{"compound": "B₄NZr₃(10-14) surface", "space_group": "R-3m, #166", "method": "r²SCAN", "WF [eV]": 3.6}
{"compound": "Ti3ON", "space_group": "Imm2", "system": "(010) surface", "method": "r²SCAN", "WF [eV]": 3.2}
{"compound": "B₄SSc₄Si(11-28) surface", "space_group": "P-6m2, #187", "method": "r²SCAN", "WF [eV]": 3.2}
{"compound": "OTa₅Ti₄(310) surface", "space_group": "Immm, #71", "method": "r²SCAN", "WF [eV]": 4.4}
{"compound": "CaLa₂S₂Si₂(10-17) surface", "space_group": "R-3m, #166", "method": "r²SCAN", "WF [eV]": 2.8}
{"compound": "Ag₃Au₂Rb(20-21) surface", "space_group": "P6/mmm, #191", "method": "r²SCAN", "WF [eV]": 3.4}
{"compound": "CFeMn₂(011) surface", "space_group": "P2₁/c, #14", "method": "r²SCAN", "WF [eV]": 4.2}
{"compound": "full-Heusler AlRu₂Ta(110) surface", "method": "r²SCAN", "WF [eV]": 4.6}
{"compound": "MgPdSn(111) surface", "space_group": "Pnma, #62", "method": "r²SCAN", "WF [eV]": 4.1}
{"compound": "CHfZr(100) surface", "space_group": "C2/m, #12", "method": "r²SCAN", "WF [eV]": 4.5}
{"compound": "Re2IrAl2", "space_group": "I4/mmm", "system": "(105) surface", "method": "GGA-PBEsol", "WF [eV]": 5.1}
{"compound": "wurtzite FeN(10-10) surface", "system": "no spin", "method": "GGA-PBEsol", "WF [eV]": 4.5}
{"compound": "BaO₈Ru₂(22-1) surface", "space_group": "C2/m, #12", "method": "r²SCAN", "WF [eV]": 6.0}
{"compound": "Pd5Cu2In2", "space_group": "Cmcm", "system": "(191) surface", "method": "r²SCAN", "WF [eV]": 4.7}
{"compound": "C₃Cr₂Nb₂(101) surface", "space_group": "C2/m, #12", "method": "r²SCAN", "WF [eV]": 3.8}
{"compound": "Al₂Pd₂Sr(001) surface", "space_group": "I4/mmm, #139", "method": "GGA-PBEsol", "WF [eV]": 2.4}
{"compound": "B₄ErW(120) surface", "space_group": "Pbam, #55", "method": "r²SCAN", "WF [eV]": 3.9}
{"compound": "Ti5Si3C", "space_group": "P63/mcm", "system": "(0001) surface", "method": "r²SCAN", "WF [eV]": 3.2}
{"compound": "NW₉(100) surface", "space_group": "Amm2, #38", "method": "r²SCAN", "WF [eV]": 5.7}
{"compound": "BaGa4", "space_group": "I4/mmm", "system": "(100) surface", "method": "r2SCAN+rVV10", "WF [eV]": 3.6}
{"compound": "LiTi3S4", "space_group": "P-3m1", "system": "(10-11) surface", "method": "r²SCAN", "WF [eV]": 3.7}
{"compound": "RuBe3", "space_group": "I4/mmm", "system": "(110) surface", "method": "r²SCAN", "WF [eV]": 5.0}
{"compound": "Ge₅N₂Sr₆(021) surface", "space_group": "Pmmn, #59", "method": "r2SCAN+rVV10", "WF [eV]": 2.9}
{"compound": "CuSb₂(311) surface", "space_group": "Fm-3m, #225", "method": "r2SCAN+rVV10", "WF [eV]": 4.4}
{"compound": "Ag₂O₃Pd(10-10) surface", "space_group": "P6₃cm, #185", "method": "r²SCAN", "WF [eV]": 5.3}
{"compound": "RuTa₃(103) surface", "space_group": "P4/mmm, #123", "method": "r²SCAN", "WF [eV]": 4.2}
{"compound": "AlSnTa₆(211) surface", "space_group": "Pm-3, #200", "method": "GGA-PBEsol", "WF [eV]": 4.1}
{"compound": "Co₃Ge₃Mn₂V(010) surface", "space_group": "Pnma, #62", "method": "r²SCAN", "WF [eV]": 4.7}
{"compound": "Al₆CoSi₂(10-11) surface", "space_group": "P-62m, #189", "system": "no spin", "method": "r²SCAN", "WF [eV]": 4.2}
{"compound": "AlGe₃Ru₄(110) surface", "space_group": "P4/mmm, #123", "method": "r²SCAN", "WF [eV]": 4.8}
{"compound": "B₄NbY(111) surface", "space_group": "Pmmm, #47", "method": "r²SCAN", "WF [eV]": 3.7}
{"compound": "Au₂Cu₃(112) surface", "space_group": "I4/mmm, #139", "method": "r2SCAN+rVV10", "WF [eV]": 4.8}